Computed values

Task: estimate the PET-OMat-S (machine-learned potential) result for Na2V3S6Te (space group P-62m) (+1.12% shear strain between [0001] and [1-100]).
Answer: strain energy E_s 0.039 meV/atom and shear stress 0.081 GPa

Task: estimate the GFN1-xTB (tight binding) result for Ga5BAs6 (space group P3m1, trigonal) (+1.5% (10-10) biaxial strain).
Answer: strain energy E_s 3.608 meV/atom and mean in-plane stress σ_∥ (positive = tensile) 1.734 GPa